DFT results

At the r2SCAN level, ScHfAu4 (P4/mmm) shows an average volume of scandium atoms by Bader partitioning of 10.2 Å^3, an average volume of hafnium atoms by Bader partitioning of 12.9 Å^3 and an average volume of gold atoms by Bader partitioning of 21.7 Å^3. According to r2SCAN, La2ScZrPt2 (Ibam) has an elastic constant C11 of 120 GPa, an elastic constant C12 of 67.7 GPa, an elastic constant C13 of 59.2 GPa, an elastic constant C22 of 133 GPa, an elastic constant C23 of 71.2 GPa and an elastic constant C33 of 119 GPa. According to r2SCAN, the Mössbauer signal from 99Ru nuclei in ZrRu4Ga3 (R-3m) has an average isomer shift relative to Ru metal of -0.52 mm/s. According to r2SCAN, Ca4AsP2 (I-42d) has a ⟨q_Bader⟩(Ca) of 1.40 e, a ⟨q_Bader⟩(As) of -1.82 e and a ⟨q_Bader⟩(P) of -1.90 e. At the r2SCAN level, NpGa2 (P6/mmm) shows a dNN(Ga–Ga) of 2.45 Å and a Np–Ga nearest-neighbor distance of 3.22 Å. At the r2SCAN+rVV10 level, ZrSnF6 (Cmme) shows a computed bandgap of 4.54 eV. According to r2SCAN+rVV10 shifted to the HSE06 gap, Ba3Sb4O (P21/c) has a static index of refraction (electronic only) of 3.47, an ε_inf of 12.0, a RI at 589 nm of 3.64, a long-wavelength birefringence of 0.245, a birefringence value (Δn) at λ = 589 nm of 0.417 and an optical absorption edge at 1 μm⁻¹ (direct transitions only) of 0.83 eV. At the r2SCAN level, Ti2Ni4Al3 (P-3m1) shows a ρ × λ (worst axis) of 16.9 ×10⁻¹⁶ Ω m².